Simulation summary

According to DD-PBE0 on HSE06 geometries, a technetium-for-zinc substitution in ZnO (charge +2, spin 1/2, about Cs symmetry, nucleus: O with 1 Tc at 1.84 Å and 3 Zn at 2.08 to 2.19 Å, 1.84 Å from the atom with the most spin) (remark: the ground state is unsure) has an isotropic ¹⁷O hyperfine coupling a of -4.92 MHz, an axial ¹⁷O hyperfine coupling b (A∥ = a + 2b) of -15.4 MHz, a quadrupole coupling eQVzz/h of ¹⁷O of 3.19 MHz and a net spin on the atom (in its Voronoi cell) of 0.087 electrons. At the BEEF-vdW on rev-vdW-DF2 geometries level, an ordered monolayer of the alcohol C8H18O (R-OH → RO* + ½ H2, R = octyl) on bare NiAl(110) (3.46 molecules per nm², 2 per cell) (remark: this kind of calculation missed its lab check; such changes were mostly too negative) shows a change in work function on coating of -1.71 eV. According to r²SCAN with a full core hole, an O atom (neighbours Zn at 1.88 Å (which has 4 O), In at 2.09 Å (5 O), In at 2.09 Å (6 O)) in melt-quenched amorphous InGaZnO4 (quench rate 3 K/ps) (pristine structure from quench run 8, 1 eV line broadening, absolute energy scale set by the measured peak of ZnO) (remark: such values missed their lab check; a learned potential made the glass) has an onset of the O K-edge absorption (where the cross-section reaches 0.25 Mb) of 531.37 eV, a centroid of the O K-edge absorption (over 528 to 548 eV) of 538.26 eV, a peak energy of the O K-edge absorption (1st of 4 peaks) of 532.6 eV, a peak energy of the O K-edge absorption (2nd of 4 peaks) of 534.6 eV, a peak energy of the O K-edge absorption (3rd of 4 peaks) of 538.1 eV and a peak energy of the O K-edge absorption (4th of 4 peaks) of 540.0 eV. At the BEEF-vdW on rev-vdW-DF2 geometries level, an ordered monolayer of the sulfonic acid C8H18O3S (R-SO3H → RSO3* + ½ H2, R = octyl) on clean Rh(111) (molecules packed at 4.6 per nm², 2 to a cell) (remark: this kind of calculation missed its lab check; such changes were mostly too negative) shows a change in work function on coating of -1.27 eV. At the rev-vdW-DF2 level, the sublimation Fe2(StBu)2(NO)4(s) → Fe2(StBu)2(NO)4(g) (molecular crystal in the C2/m structure, primitive cell of 1 formula unit) (remark: this method missed its lab check on differences between like compounds; this functional's sublimation energies depend on the pseudopotentials) shows a static sublimation energy (no vibrations) of 118.5 kJ/mol, a sublimation enthalpy at 298 K of 112.9 kJ/mol, an energy to separate the crystal into unrelaxed molecules of 119.3 kJ/mol and an energy change of a free molecule on relaxing from its shape in the crystal of -0.8 kJ/mol. According to ωB97M-V//ωB97X-D3(BJ), the gas-phase protolysis Cu(P(CH3)3)Cp + N2H4 → Cu(P(CH3)3)(NH2NH) + CpH (remark: this method missed its lab check on transition metals' reaction enthalpies) has a reaction enthalpy at 298 K of 114.0 kJ/mol, a Gibbs energy of reaction at 100 °C and 1 bar of 104.1 kJ/mol, a Gibbs energy of reaction at 200 °C and 1 bar of 101.7 kJ/mol, a Gibbs energy of reaction at 300 °C and 1 bar of 99.3 kJ/mol and a Gibbs energy of reaction at 400 °C and 1 bar of 97.0 kJ/mol. According to r²SCAN, a Zn atom (bonded to 4 O; 3.15 Å from the defect) at an O vacancy (charge +2; the missing O was bonded to 4 In; nearest metals In at 2.3 Å, In at 2.5 Å, In at 2.7 Å, In at 2.8 Å and Zn at 3.1 Å) in amorphous In-Zn oxide (In:Zn = 1:1) (remark: not checked against measurements; a learned potential made the glass; includes a lasting rearrangement of the glass; without the cell's charged background, about 0.2 eV higher per unit of positive charge; with the core hole its sign may differ) has an initial-state Zn 1s binding-energy shift (relative to its element's mean in the defect-free film) of 0.50 eV and an initial-state Zn 1s binding-energy shift (relative to the same atom without the defect) of 0.21 eV. According to PBEsol ΔSCF on r²SCAN+rVV10 geometries, a C atom (in C12H14Hf; bonded to 3 H and C; one of 2 alike) of the adsorbed product of the step O-H* + O-Hf(MeCp)2(OMe)* → (O)2Hf(MeCp)2* + MeOH (earlier: Hf(MeCp)2Me(OMe) binds at O-H and loses Me as CH4) on am-SiO2 with a surface OH concentration of 4.1 per nm² (adsorbate coverage of 0.69 per nm²) (remark: not checked against measurements; one small patch, and a learned potential made the glass; the surface is metastable, as it has a lower form; the product may have lower forms) has a core-level C 1s binding-energy shift (relative to C bonded to 3 H and C in gaseous Hf(MeCp)2Me(OMe)) of 0.10 eV. According to r²SCAN+rVV10, a bilayer of GaSe-type GaInS2 (S-Ga-In-S from the bottom) on GaSe in AbbA CbbC stacking (registry given bottom first, anions in caps, strained to a shared lattice constant a) (remark: not checked against measurements) has a valence band maximum relative to the vacuum above (at 0.14 of the way from Γ to K) of -6.278 eV, a share of the valence band maximum on layer 1 from the bottom of 70 %, a share of the valence band maximum on layer 2 from the bottom of 30 %, a conduction band minimum relative to the vacuum above (at Γ) of -4.493 eV, a share of the conduction band minimum on layer 1 from the bottom of 9 % and a share of the conduction band minimum on layer 2 from the bottom of 91 %. According to rev-vdW-DF2, CH2 on CH2CHCH2-precovered Ru(0001) (2.9 CH2CHCH2/nm²) (supercell area of 1.02 nm²) has a net Bader charge on the adsorbate of -0.50 e, a work function change on adsorption of -0.08 eV and a highest harmonic wavenumber of the adsorbate of 2921 cm-1. According to r²SCAN, the Cu_Al substitution at the CSL Σ7 (321)[-111] symmetric tilt boundary in RuAl (CsCl structure) (solute swapped for an Al atom 1.3 Å from the plane of the boundary, one per 1.00 nm² of boundary area) (remark: not checked against measurements) has a segregation energy from a substitutional site in bulk RuAl (negative if bound) of -0.42 eV. According to rev-vdW-DF2, the band of the Hf-Cl stretch of Cl bonded to Hf (mixed with the skeletal bend at Hf bonded to two Cl and three O; 2 modes per cell) at the reacting site before the step (O)2HfCl2* + H2O → (O)2HfCl(OH)* + HCl (earlier: HfCl4 binds at O-H and loses Cl as HCl, then the grafted group loses Cl as HCl to another O-H) on hydroxylated monoclinic HfO2(-111), with 2.3 terminal OH and 2.3 bridging OH per nm² (1.3 nm² cell) has a mean length of the stretching bonds of 2.352 Å. At the PBEsol on r²SCAN+rVV10 geometries level, bulk rock salt (Fm-3m) GaN (remark: not checked against measurements) shows an energy relative to the bulk wurtzite (P63mc) phase of 873.2 meV per cation. According to r²SCAN, bulk SiGe (F-43m) in which 1.56% of the germanium sites are occupied by zinc (impurity density 3.7×10²⁰ cm⁻³) (ordered alloy, neutral dopants in a periodic supercell, undoped r2SCAN lattice parameters, without SOC) (remark: not checked against measurements) has a number of free holes per dopant of 2. According to RPBE//r²SCAN+rVV10, the reaction GaCl3(N2H4)* + 3 H* (on O) → Ga vacancy holding 3 H + GaCl3(N2H4)(g) at a top Ga atom (originally bonded to 3 O) on bare β-Ga2O3(010) (1.37 nm² cell) (remark: not checked against measurements; a state may be metastable; the surface is metastable, as it has a lower form) has a desorption energy of the etch product of 1.40 eV. At the r²SCAN level, a Si vacancy near the interface of HfO2 on Si(001) (8.5 Å into the Si from interface 2, the lower (001) face of Si against HfO2, at a site bonded to 4 Si, Fermi level at the VBM of Si, against Si) (remark: one site in one model; not checked against measurements) shows a formation energy (charge 0) of 3.89 eV and a formation energy (charge -1) of 4.38 eV. According to r²SCAN + one-dimensional multiphonon theory with HSE06 coupling, the complex formed by an oxygen monovacancy and a silicon-for-hafnium substitution in HfZrO4 (Pc, No. 7) (O site, 2 Hf + 1 Zr neighbours at a mean 2.11 Å, net moment 0 μB at charge 0 and 1 μB at charge -1, metastable form at charge 0) (remark: one vibration describes it poorly; from an extrapolated curve; near or past the s-wave limit, so it only shows fast capture; such values missed their lab check badly, and real capture can be far faster) has a direct multiphonon capture cross-section at 300 K (electron capture at charge 0) of 4.6e-14 cm². According to PBEsol on r²SCAN geometries, interstitially incorporated Mo in amorphous Y2O3 (charge +2, Fermi level at the gap centre, ⟨lowest-energy site⟩ averaged over the simulation cells) (remark: not checked against measurements; a learned potential made the glass; an electronic state is unsure; the glass settled further in some cells) has a solution energy (against bulk Mo) of 1.68 eV and a solution energy (against a free Mo atom) of -5.44 eV. According to HSE06 + one-dimensional multiphonon theory, the complex formed by an interstitial iron atom and an indium substitutional in Si (net magnetization 4 μB (q = +1), 3 μB (q = 0)) (remark: from an extrapolated curve; such values missed their lab check badly, and real capture can be far faster) has a direct multiphonon capture cross-section at 300 K (hole capture at charge 0) of 4.3e-16 cm², a direct multiphonon capture cross-section at 150 K (hole capture at charge 0) of 4.3e-16 cm², a direct multiphonon capture cross-section at 450 K (hole capture at charge 0) of 4e-16 cm², a direct multiphonon capture coefficient at 300 K (hole capture at charge 0) of 6.7e-09 cm³/s and an activation energy of the capture cross-section near 300 K (hole capture at charge 0) of 0.00 eV. According to LAK on r²SCAN geometries, an O atom (bonded to 4 In; 2.39 Å from the defect) at an O vacancy with one H 3.2 Å away (charge -1; as H on metal; the missing O was bonded to 4 In; the metals nearest to the vacant site are In at 1.8 Å, In at 1.8 Å, In at 2.4 Å, In at 3.8 Å and In at 3.8 Å) in amorphous In-Ga oxide (In:Ga = 3:1) (remark: such values missed their lab check; a learned potential made the glass; metals trap two of the electrons, and in HSE06 such forms are almost never as stable as charge +1) has a quadrupole coupling C_Q of ¹⁷O of -2.39 MHz. According to binary-encounter-Bethe (BEB) theory on G0W0 levels//ωB97X-D3(BJ), gaseous LaEt2(NH2) (name: amidodiethyllanthanum) (remark: not checked against measurements) has a peak total electron-impact ionization cross section of 23.0 Å² and an electron energy at the peak of the ionization cross section of 67 eV. At the LAK with a full core hole on r²SCAN geometries level, an O atom (neighbours Ga at 1.82 Å (which has 4 O), Zn at 2.00 Å (5 O), Zn at 2.01 Å (4 O), Zn at 2.41 Å (5 O)) in In-Ga-Zn oxide (amorphous, 1:3:6 metal atomic ratio) (pristine structure from quench run 8, 1 eV line broadening, absolute energy scale set by the measured peak of ZnO) (remark: such values missed their lab check; a learned potential made the glass) shows an onset of the O K-edge absorption (where the cross-section reaches 0.25 Mb) of 532.06 eV, a centroid of the O K-edge absorption (over 528 to 548 eV) of 538.66 eV, a peak energy of the O K-edge absorption (1st of 4 peaks) of 534.2 eV, a peak energy of the O K-edge absorption (2nd of 4 peaks) of 537.5 eV, a peak energy of the O K-edge absorption (3rd of 4 peaks) of 543.1 eV and a peak energy of the O K-edge absorption (4th of 4 peaks) of 545.9 eV. At the DD-r²SCAN level, C on Al's site next to Zn on Al's site in α-Al2O3 (R-3c) (in its lowest form at each charge) (remark: the supercell may bias an open shell's anisotropy; not checked against measurements) shows a slope of the formation energy with tensile biaxial strain in the (001) plane (charge -1, Fermi level at the valence band top) of -93 meV/%, a slope of the formation energy with tensile strain under uniaxial stress along [100] (charge -1, Fermi level at the valence band top, minimum over orientations) of -42 meV/% and a slope of the formation energy with tensile strain under uniaxial stress along [100] (charge -1, Fermi level at the valence band top, maximum over orientations) of -17 meV/%. At the harmonic transition-state theory on r²SCAN+rVV10//rev-vdW-DF2 level, the reaction CH3CH(CH3)OH* → CH3C(CH3)OH* + H* on Ir(111) precovered with 2.9 PF3 per nm² (1.03 nm² cell) (remark: the same calculation in rev-vdW-DF2 missed its lab check on clean surfaces' barriers; any barrier to entering the layer is left out; may be too fast, as any rise to the separated fragments isn't counted) shows a log10 of the reaction probability per collision from the gas (300 °C, if the layer doesn't block it) of -0.2. At the HSE06 on r²SCAN geometries level, an O atom (bonded to 2 In and 1 Ga at 1.89 to 2.12 Å) in In-Ga-Zn oxide (amorphous, 2:1:1 metal atomic ratio) (no defects, quench #8) (remark: such values missed their lab check; a learned potential made the glass) shows a quadrupole coupling C_Q of ¹⁷O of 5.16 MHz. At the RPBE on r²SCAN geometries level, the recoil ejection of Cl from the surface of monolayer MoS2 with Cl substituting for S at 1.4 per nm² (chlorine at the very top of the slab, attached through 3 Cl–Mo bonds, recoiling perpendicularly outward, 0 K, 1.40 nm² cell) (remark: not checked against measurements) shows a frozen-atom removal energy (to take neutral Cl far away with every atom frozen) of 2.41 eV. At the r²SCAN level, the V_O + 2H defect close to the interface of SiO2 on the polar faces of Al0.25Ga0.75N (1.0 Å into amorphous SiO2 from interface 1 (metal-polar Al0.25Ga0.75N(0001)/SiO2)) (remark: one site in one model; shallow levels aren't counted; the passivant doesn't stay bonded at the defect; includes a wider rearrangement of the stack) shows a stable charge with the Fermi level at the VBM of Al0.25Ga0.75N of 4 e and a stable charge with the Fermi level at the CBM of Al0.25Ga0.75N of 0.00 e. At the r²SCAN level, 4H-SiC:Mg (P63mc, [Mg] = 1.3×10²¹ cm⁻³, 2.78% of Si sites) (uncharged dopants in a regular array, each on a quasi-cubic site next to 4 carbon atoms, r2SCAN lattice as before doping, 3m symmetry at the dopant, SOC ignored) (remark: not checked against measurements; another form is close in energy, and other methods may prefer it; the valence band edge is ill-defined) shows a calculated mean energy of the second-lowest minority-spin impurity band in the gap (above the valence band edge) of 0.64 eV, a calculated bottom of the second-lowest minority-spin impurity band in the gap (above the valence band edge) of 0.47 eV, a calculated top of the second-lowest minority-spin impurity band in the gap (above the valence band edge) of 0.74 eV, a filling of the second-lowest minority-spin impurity band in the gap of 0.0 %, a share on Mg of the second-lowest minority-spin impurity band in the gap of 5 % and a share on Mg's neighbors of the second-lowest minority-spin impurity band in the gap of 47 %. According to r²SCAN+rVV10 on rescaled rev-vdW-DF2 geometries, N at a subsurface interstitial site of W(100) (N in its lowest-energy position at depths up to 2.15 Å, 1.2 atoms nm⁻²) (remark: the same calculation in rev-vdW-DF2 missed its lab check on pure metals) has an absorption energy (N taken from gaseous NH3 minus 3/2 H2, negative if exothermic) of 1.40 eV and an energy relative to N on the surface of 2.57 eV. At the HSE level, Ag on Ga's site in GaAl7N8 (Cm) (an ordered alloy) shows an emission width at 300 K (electron capture at charge -1) of 0.53 eV. According to ωB97M-V/SMD//B3LYP-D4, the first intermediate in the aqueous cleavage of the Si-O bond of Si(C6H5)(OH)2-OSiH3 (a cluster model of a low-k film or a silane's monolayer) by water (3 further explicit waters, in pure water, associative path; at this point: adduct) has a Si-O Wiberg bond order (bond to the leaving group) of 0.60, an intrinsic atomic orbital charge on the central Si of 1.78 e and an intrinsic atomic orbital charge on the leaving O of -1.03 e. According to GGA-PBEsol, the band of the antisymmetric Si-N stretch of NH bonded to two Si (2 modes per cell) at the reacting site before the step N-H* + MoF6 → N-MoF5* + HF on β-Si3N4(0001) with 6.0 NH2 and 6.0 NH per nm² (1.5 nm² cell) (remark: not checked against measurements; other bonds also changed, which the equation doesn't show; less sure, as it couples to atoms that were held; rough, from few k-points) has an infrared intensity (per cell, summed over both in-plane directions) of 940 km/mol.